DFT results

We ran r²SCAN on Lu2RuO6 (P212121, orthorhombic) and found that its energy of formation is -2.56 eV per atom.